At the r2SCAN + a Boltzmann size-effect model level, C15 Al2Ca in Fd-3m ((111)-oriented single crystal, current direction [10-1], completely diffuse boundary scattering at the surfaces) (remark: not checked against measurements; its bulk resistivity comes from a calculation that missed its lab check) shows a 295 K resistivity of a square nanowire, 5 nm × 5 nm cross-section of 25.6 uOhm cm, a 295 K resistivity of a square nanowire, 10 nm × 10 nm cross-section of 18.4 uOhm cm and a 295 K resistivity of a square nanowire, 20 nm × 20 nm cross-section of 14.3 uOhm cm.
At the r2SCAN + a Boltzmann size-effect model level, antifluorite dirhodium phosphide (single-crystalline, (001) top surface, in-plane current with I ⟂ [110], specularity parameter p = 0 at all surfaces) (remark: not checked against measurements; its bulk resistivity comes from a calculation that missed its lab check) shows a 295 K resistivity of a square nanowire, 5 nm × 5 nm cross-section of 23.9 uOhm cm, a 295 K resistivity of a square nanowire, 10 nm × 10 nm cross-section of 13.8 uOhm cm and a 295 K resistivity of a square nanowire, 20 nm × 20 nm cross-section of 8.67 uOhm cm.